Computed values

transition-state theory on r²SCAN+rVV10 run on amorphous SiO2 with 4.1 OH/nm², reaction O-H* + RuCp2 → O-Ru(C5H5)* + CpH (RuCp2 = bis(cyclopentadienyl)ruthenium), A = 1.45 nm², P = 10 Pa (remark: this method missed its lab check on sticking probabilities; includes a surface proton's move; one patch of a glass that a learned potential made; the adsorbed and transition states count from slightly different forms of the surface; the reference surface relaxed to a lower form; the slab has a lower form) finished: lg(r_net / s⁻¹) per site, competing pathways excluded, T = 150 °C = -14.0, lg(r_net / s⁻¹) per site, competing pathways excluded, T = 250 °C = -10.5, lg(r_net / s⁻¹) per site, competing pathways excluded, T = 350 °C = -8.1, lg(r_net / s⁻¹) per site, competing pathways excluded, T = 450 °C = -6.4
RPBE//rev-vdW-DF2 run on Ru(acac)(CO)2 adsorbed on Ru/Si-terminated CsCl-type RuSi(110), acac: acetylacetonate (remark: the same calculation in rev-vdW-DF2 missed its lab check) finished: E_form using solid Ru and CH4, H2O and H2 gases as references = 10.20 eV
HSE06 on r²SCAN geometries run on amorphous In-Zn oxide (In:Zn = 1:5), Zn atom (bonded to 4 O; 3.51 Å from the defect) at an O vacancy holding one H (charge -1; as H on metal; the missing O was bonded to 4 Zn; nearest metals Zn at 1.8 Å, Zn at 1.9 Å, Zn at 2.2 Å, Zn at 2.8 Å and Zn at 3.4 Å) (remark: such values missed their lab check; a learned potential made the glass; it may ionize in a larger cell; metals trap two of the electrons, and in HSE06 such forms are almost never as stable as charge +1) finished: ⁶⁷Zn NQCC (C_Q) = 15.5 MHz
HSE06 run on α-gallium oxide, Br-on-O substitution (Br_O) (remark: this method missed its lab check) finished: max. stable charge state q = 1 e, q_min (lowest stable charge state) = 0.00 e
optB88-vdW//rev-vdW-DF2 run on loss of one H atom from adsorbed Co(C2H5)Cl to the Al/Co-terminated CoAl(110) surface, leaving Co(C2H4)Cl* and H* (remark: this method puts whole depositions too far uphill; the program warned about an electronic state) finished: energy of reaction with all species adsorbed separately = -0.45 eV
r2SCAN run on amorphous phase of InGaZnO4 (3 K/ps quench), O atom (neighbours Ga at 1.87 Å (which has 4 O), Ga at 1.88 Å (5 O), Zn at 1.99 Å (4 O); 2.63 Å from the defect) at interstitial H (charge 0; as H on metal; nearest metals Zn at 1.8 Å, Zn at 1.9 Å, Ga at 2.5 Å, Zn at 2.8 Å and Ga at 3.2 Å) (remark: a learned potential made the glass; the structure isn't a minimum in HSE06; this form is never the stable one in HSE06) finished: ¹⁷O isotropic hyperfine coupling constant = -23.2 MHz, principal ¹⁷O HFCC (smallest in magnitude) = -11.7 MHz, principal ¹⁷O hyperfine coupling constant of intermediate magnitude = -11.8 MHz, ¹⁷O hyperfine tensor eigenvalue of greatest magnitude = -46.2 MHz
HSE06 run on C40 molybdenum disilicide, S-on-Si substitution (S_Si) (remark: this charge state isn't settled) finished: d_NN(S–Si) at q = -4 = 2.15 angstrom, displacement of S from the lattice site in charge state -4 = 0.71 angstrom
PW6B95-D3(BJ)//ωB97X-D3(BJ) run on gas-phase oxygen atom transfer reaction Pt(CH3)2 + N2O → PtO(CH3)2 + N2 (remark: the same calculation in ωB97M-V missed its lab check on transition metals' reaction enthalpies) finished: heat of reaction ΔH at 298 K = -66.0 kJ mol⁻¹
ωB97X-D3(BJ) run on intermediate in the gas-phase ligand-exchange reaction MoF6 + AlH(CH3)2 → MoHF5 + Al(CH3)2F, spin multiplicity 1, containing both the breaking and the forming bonds finished: entropy change from the isolated reactants at 298 K and 1 bar = -154.4 J/(mol K), molybdenum–aluminum interatomic distance for the additional bond joining the reactants = 3.06 angstrom, Mayer bond order of the additional Mo–Al bond between the two reactants = 0.14, sum of Hirshfeld charges on the atoms of the first reactant = -0.16 e
ωB97M-V//ωB97X-D3(BJ) run on gaseous P(NH2), name: amidophosphorus (remark: not checked against measurements; a ground state's spin is unsure) finished: ionisation energy (vertical) = 7.63 eV, ionization energy (adiabatic) = 7.36 eV, VEA = 0.55 eV, AEA = 0.60 eV
RPBE run on H2O2 adsorbed on Ir(111), with a quarter layer of O in fcc hollows (2×2), coverage 0.98 per nm², intact (remark: at best metastable, as a reacted form is lower in r2SCAN+rVV10) finished: minimum O-Ir distance between adsorbate O and surface Ir = 2.35 angstrom
r²SCAN with HSE06 band edges + a polaron self-interaction correction run on rhombohedral barium titanate, Ge-on-Ti substitution (Ge_Ti) (remark: a charge may not be stable; such peaks were too low in GaN) finished: luminescence band maximum for radiative capture of an electron by the defect with charge +1 = 2.40 eV
LC-ωPBE-D3(BJ)/SMD//B3LYP-D4 run on aqueous Si–N cleavage in a silicon nitride cluster model (ring Si(OH)2NH(SiH2NH), site Si(OH)2-NH, etchant H3PO4), with 3 extra explicit water molecules and 1 M etchant, via an associative route (remark: this method missed its lab check; no saddle was found, so a constrained structure stands in for it) finished: relative Gibbs free energy of TS1 (Si-O bond forming and 3 H transfers, 25 °C, separated reactants set to zero) = 8.8 kJ mol⁻¹
r2SCAN run on erbium-doped HfO2 in the polar Pca2_1 phase, Er on 6.25% of cation sites with compensating V_O on 1.56% of O sites, film orientation (111), -2% biaxial strain, Hf30Er2O63 simulation cell, one quasi-random structure (remark: not checked against measurements; 4f levels left out) finished: calculated VBM–CBM gap (counting any defect levels) = 3.85 eV
transition-state theory on optB88-vdW//r²SCAN+rVV10 run on pristine Cu(111), reaction CH3O3S* + H2O → MeSO3H + OH* at a full inhibitor layer of methanesulfonic acid (bound by MeSO3H → CH3SO3* + ½ H2; 5.4 per nm²), A = 1.48 nm², P = 10 Pa (remark: r2SCAN+rVV10 missed its lab check on layers' densities and losses; other bonds change too) finished: log10 of the back-reaction rate constant in s⁻¹ at 250 °C = 8.7, Arrhenius activation energy for desorption of the gaseous product at 250 °C = 1.06 eV, log10 of the rate coefficient for desorption of the gaseous product in s⁻¹ at 250 °C = 7.6, lg of the reactive collision probability at the surface at 250 °C = -7.3
r2SCAN run on H interstitial in amorphous In2O3, +1 charge, hydroxyl H on an O linked to In at 2.23, 2.32, 2.33 Å, next O at 2.29 Å from H (remark: a learned potential made the glass; this method's wavenumbers just missed their lab check) finished: harmonic vibrational frequency of the O-H stretch = 3672 cm⁻¹, O–H bond length = 0.970 angstrom, Bader atomic charge of H = 0.56 e